Ba3In2Ge2 (100) in Immm, 8.9 Å film; DFT-r2SCAN; work function 3.0 eV